Calculated properties

r2SCAN+rVV10 gives wurtzite Al0.75Sc0.25N with Zn on 4.17% of the cation sites and O on 4.17% of the anion sites (stress-free, one quasi-random Al34Sc12Zn2N46O2 cell, uniform polarization reversal through the layered hexagonal structure) a half of the polarisation reversal 2P_s along the c-axis of 116.2 μC/cm², an anion switching displacement relative to the cations (mean) of 1.110 Å and an effective anion charge averaged over the switching path of -2.94 e.
r2SCAN+rVV10 predicts that Al-doped wurtzite Ga0.75Sc0.25N with Al on 25% of cation sites (stress-free, one quasi-random Ga24Sc12Al12N48 cell, uniform polarization reversal through the layered hexagonal structure) has a half of the polarisation reversal 2P_s along the c-axis of 120.3 μC/cm², an anion switching displacement relative to the cations (mean) of 1.173 Å and an effective anion charge averaged over the switching path of -3.00 e.